An O atom (bonded to 1 In and 2 Ga; 3.61 Å from the defect) at interstitial H (charge -1; as a hydroxyl; nearest metals In at 2.5 Å, Ga at 2.6 Å, Ga at 2.7 Å, In at 2.8 Å and Ga at 2.9 Å) in InGaZnO4 in the amorphous state was studied in HSE06 on r2SCAN geometries (remark: such values missed their lab check; a learned potential made the glass; metals trap two of the electrons, and in HSE06 such forms are almost never as stable as charge +1), where its quadrupole coupling C_Q of ¹⁷O equals 5.79 MHz.